According to AK13, CaSn3O4 in P-62c, hexagonal has a harmonic mean of the directional hole effective masses of 1.048 m₀. At the BEEF-vdW level, BaCa3CdTe5 in Cm shows a harmonic mean of the directional hole effective masses of 0.417 m₀. According to r²SCAN, Pb3Hg3S4Se2 in P3m1 has a harmonic mean of the directional hole effective masses of 0.215 m₀. According to r²SCAN, Cu2HgTiSe4 in I-42m, tetragonal (remark: doubtful) has a harmonic mean of the directional hole effective masses of 0.600 m₀. According to GAM, K2NaOBr in P4/mmm (remark: doubtful) has a harmonic mean of the directional hole effective masses of 1.433 m₀. At the rSCAN level, Ag2CuAsS4 in I-4, tetragonal shows a harmonic mean of the directional hole effective masses of 0.313 m₀. According to r²SCAN, RbLaSnBr6 in P312, trigonal (remark: doubtful) has a harmonic mean of the directional hole effective masses of 4.034 m₀. According to GAM, Rb4BeAs2 in R-3m, rhombohedral has a harmonic mean of the directional hole effective masses of 1.802 m₀.